Simulation summary

PBEsol+D3(BJ) predicts that a neutral S interstitial in In8Te4Se3S (P3m1) (48-atom cell, from the pure elements) (remark: doubtful: it includes the strain energy of another functional's geometry) has a defect formation enthalpy ΔHf of -0.75 eV. HSE06 gives the O_S defect in CuHfNS (R-3m, no. 166) (1 in 8) a ΔE_sub of -0.57 eV. r²SCAN+SOC gives a (10-11)-oriented LaGa2Si2 surface (P-3m1, no. 164) (13.0 Å film) a surface formation energy of 0.99 J/m2. r²SCAN+SOC predicts that BaAu11Zn (C2/m, no. 12) has a density of states within about 0.4 eV of the Fermi energy of 0.276 states/eV per atom. PBEsol gives the Pd_Y defect in YB6 (Pm-3m, no. 221) (1 in 4) a ΔE_sub of 3.93 eV. PBEsol predicts that Mn2Co2Ni5 (C2/m, no. 12) has a net spin moment of 1.24 μB/atom. rev-vdW-DF2 gives a (11-20)-oriented W3MoC4 surface (P-6m2, no. 187) (7.2 Å film) a work function Φ of 4.81 eV. HISS predicts that the In_Si defect in YCuSi (P4/nmm, no. 129) (1 in 8) has a density of states within about 0.4 eV of the Fermi energy of 0.241 states/eV per atom. mBEEF predicts that a (110)-oriented Zr3Fe2Cu surface (P4/mmm, no. 123) (8.8 Å film) (remark: doubtful: it includes the strain energy of another functional's geometry) has a surface formation energy of 1.80 J/m2. HSE06+D3(BJ) predicts that the V_S^{0} defect (next to 2 Ti and 1 W) in Ti2WMoS8 (Pmm2, no. 25) (24-atom cell) has a density of states within about 0.4 eV of the Fermi energy of 0.259 states/eV per atom. PBEsol predicts that the (001) surface of Fe5Co6Al (Immm) (17.9 Å film) has a density of states within about 0.2 eV of the Fermi energy of 0.651 states/eV per atom, a spin polarization near EF of -42.63 % and a max. atomic spin moment ms of 2.886 μ_B. r2SCAN gives the V_Ti^{0} defect (site 2 of 2) in Ti3CrN4 (Pmmm, no. 47) (32-atom cell, from the pure elements) a defect formation enthalpy ΔHf of 3.01 eV. PBEsol predicts that a (11-20)-oriented Np2NSb surface (R-3m, no. 166) (10.0 Å film) has a work function Φ of 3.05 eV. r2SCAN predicts that the Si_Al defect in CoPtNi2Al4 (I4/mmm, no. 139) (1 in 16) has a density of states within about 0.4 eV of the Fermi energy of 0.349 states/eV per atom, a spin polarization near EF of -9.84 %, a total spin moment ms of the cell of 6.024 μ_B and a max. atomic spin moment ms of 1.296 μ_B. HSE06 predicts that a (100)-oriented SrInAlTe4 surface (P4/nbm, no. 125) (8.2 Å film) has an electron affinity χ of 3.83 eV. SCAN gives a (010)-oriented MgHgZnS3 surface (Imm2, no. 44) (8.0 Å film) an electron affinity χ of 4.17 eV.